First-principles data

## zircon-type ScPO4 [I41/amd]
r2SCAN+rVV10 results
E_f: -3.2 eV atom⁻¹